DFT results

Ga2CS (space group R3m) by PBEsol => lowest optical phonon at the zone centre (negative if imaginary) 98.29 cm⁻¹
Ta6VC7 (space group Immm) by PET-OMAD-S (machine-learned potential) => lowest optical phonon at the zone centre (negative if imaginary) 66.36 cm⁻¹
perovskite-type RbNbO3 (space group Amm2) by SevenNet-l3i5 (machine-learned potential) => lowest optical phonon at the zone centre (negative if imaginary) 107.7 cm⁻¹
Cd2PI (space group R3m), (0001) biaxial strain, ε = -0.5% by PBE+D3(BJ) => lowest optical phonon at the zone centre (negative if imaginary) 32.96 cm⁻¹